[transition-state theory on r²SCAN+rVV10] B-doped silica glass with B/Si = 4/15 (simulated as Si30B8O72), one N2 molecule, at one cell's bottleneck, in a ring of 7 Si, 3 B and 10 O atoms, centred 2.42 Å from the nearest atom of the undisturbed glass, closest contact N to B 2.66 Å (remark: not checked against measurements; the glass is a bond-switching model; may hold only below about 10^5 Pa; uncertain by an order of magnitude or more; a real film may be far more permeable): log10 of the permeability in mol/(m s Pa) (that cell's, dilute gas, 25 °C) = -20.6
[transition-state theory on r²SCAN+rVV10] GeS2 glass, one H2O molecule, bottleneck of one cell, d(center–nearest atom) = 1.6 Å in the unperturbed host, guest–host d_min = 2.27 Å for H···S (remark: not checked against measurements; a learned potential made the glass; a lower path may be missing; uncertain by an order of magnitude or more; a real film may be far more permeable): log10 of the permeability in mol/(m s Pa) (that cell's, dilute gas, 200 °C) = -15.8, log10 of the permeability in mol/(m s Pa) (that cell's, dilute gas, 400 °C) = -15.4
[transition-state theory on r²SCAN+rVV10] SiOₓ (amorphous, x = 1.5, cell formula Si44O66), one N2 molecule (remark: not checked against measurements; the glass is a bond-switching model; uncertain by an order of magnitude or more; a real film may be far more permeable; in some cells the top is approximate, as no saddle converged): log10 of the permeability in mol/(m s Pa) (dilute gas, 25 °C, median over 5 cells) = -32.1, log10 of the permeability in mol/(m s Pa) (dilute gas, 200 °C, median over 5 cells) = -25.9, log10 of the permeability in mol/(m s Pa) (dilute gas, 400 °C, median over 5 cells) = -22.7, log10 of the permeability in mol/(m s Pa) (dilute gas, 900 °C, median over 5 cells) = -19.4
[transition-state theory on rev-vdW-DF2 on r²SCAN+rVV10 geometries] TiSi2O6 glass, one Cl2 molecule (remark: not checked against measurements; a learned potential made the glass; may hold only below about 10^3 Pa; for the intact gas, which may also react with the glass; uncertain by an order of magnitude or more; a real film may be far more permeable; in some cells counted from a lower form of the glass, or a lower path may be missing): log10 of the permeability in mol/(m s Pa) (dilute gas, 25 °C, median over 5 cells) = -49.5